Simulation summary

formula & symmetry & system & method & remark & result \\
\hline
initially clean Mo(100) after adsorption of 20.2 Cl atoms per nm² & - & removal of one surface atom as MoCl(g), surface unit cell of 0.79 nm² & r2SCAN+rVV10 & not checked against measurements; a rebuilt layer, which a real surface needn't reach; an upper bound; its electronic state is in doubt & ΔE_removal at the most favorable site found, with any ligands drawn from the surface 4.26 eV \\
Mo3Al & Pm-3n & randomly placed Al atoms on Mo sites, 6.2 defects per 100 lattice sites, i.e. 8% of the Mo sublattice & GGA-PBEsol & - & typical spacing from one aluminum atom to the closest other aluminum atom 2.74 Å; typical shortest Al–Mo distance for each Al atom 2.72 Å; typical spacing from one molybdenum atom to the closest other molybdenum atom 2.44 Å \\
acid hydrolysis of the Si–C bond in the low-k organosilicate cluster model SiF3-CH3 by aqueous H3O⁺ & - & 1 further explicit water, etchant at 1 mol/L, associative path & ωB97M-V/SMD//B3LYP-D4 & this method missed its lab check; with so few waters the separated reactants lie too high, so the etchant seems too reactive & G(reactant complex) − G(separated reactants) at 25 °C 35.6 kJ/mol; Gibbs free energy of the intermediate (adduct) relative to the separated reactants at 25 °C 76.7 kJ/mol; Gibbs energy of the second transition state relative to the separated reactants (Si-O forms, Si-C breaks and H transfer, 25 °C) 202.7 kJ/mol \\
non-crystalline In–Ga–Zn oxide with [In]:[Ga]:[Zn] = 5:1:6 & - & Zn atom (bonded to 3 O and 1 H; to 4 O without the defect; 1.88 Å from the defect) at an O vacancy holding one H (charge -1; as H on metal; the missing O was bonded to 1 In, 1 Ga and 1 Zn; nearest metals Ga at 1.8 Å, Zn at 2.1 Å, In at 2.7 Å, In at 3.0 Å and Zn at 3.0 Å) & r²SCAN & not checked against measurements; a learned potential made the glass; it may ionize in a larger cell; metals trap two of the electrons, and in HSE06 such forms are almost never as stable as charge +1; includes a lasting rearrangement of the glass; without the cell's charged background, about 0.2 eV higher per unit of positive charge; with the core hole its sign may differ & initial-state zinc 1s core-electron binding energy minus its mean value in the film without defects 0.60 eV; defect-induced initial-state shift in the Zn 1s binding energy of the same atom 0.91 eV \\
interstitial H2 molecule in amorphous In-Ga-Zn oxide (In:Ga:Zn = 2:1:3) & - & averaged over sites bordering voids & HSE06 + transition-state theory with r2SCAN prefactors & a learned potential made the glass; not checked against measurements & decimal logarithm of the lowest-barrier H2 hopping rate per second at 100 °C, charge 0 -1.7; decimal logarithm of the lowest-barrier H2 hopping rate per second at 250 °C, charge 0 2.3; decimal logarithm of the lowest-barrier H2 hopping rate per second at 400 °C, charge 0 4.6 \\
Ta(110) with adsorbed ZrCl4 and no other surface species or termination layer & - & associative (non-dissociative) adsorption at 0.81 nm⁻² & r2SCAN+rVV10 & this method missed its lab check; partly dissociated, with a bond stretched by over 18% & adsorption energy, negative when adsorption is favourable -4.00 eV \\
alpha-quartz GeO2 & P3121 & N on O's site next to a vacancy of O, in the lowest form on its migration path & GGA-PBEsol & a rival form or path lies close; depends on the cell's size; not checked against measurements & lowest principal value of the force dipole tensor at defect charge q = -1, Fermi level at the top of the valence band (positive when it dilates the crystal) -6.8 eV; middle eigenvalue of the elastic dipole tensor, charge state -1, EF at the valence band maximum (positive for lattice expansion) -3.4 eV; maximum principal elastic dipole, charge -1, EF − E_VBM = 0 (positive for expansion) -0.2 eV \\
amorphous oxide of In and Ga in the atomic ratio 1:5 & - & 108 O atoms, quenched structure 2, no defects & r²SCAN & such values missed their lab check; a learned potential made the glass & mean abs(C_Q) of O-17 over all sites 4.83 MHz; ⟨abs(C_Q)⟩ of ¹⁷O over the 91 sites with 3 metal–O bonds each 5.20 MHz; ⟨abs(C_Q)⟩ of ¹⁷O over the 17 sites with 4 metal–O bonds each 2.80 MHz \\